{"formula": "chalcopyrite CdGeAs₂", "case": "start: HSE06", "xc": "G0W0@HSE06 (with r2SCAN's spin-orbit coupling added)", "min. E_g^dir (G0W0+SOC, HSE06 start) [eV]": 0.57, "G0W0+SOC offset of the lowest direct gap above the band gap (HSE06 starting point) [eV]": 0.00}